With PBEsol on r²SCAN geometries, we obtain for In on Ni's site in amorphous Ni50Ta50 (mean over sites) (remark: not checked against measurements; a learned potential made the glass; some hops end in hardly any well; only 1 site gave a value; sites were chosen for an easy hop of the host's atom) a migration barrier into a neighboring Ni vacancy of 2.99 eV.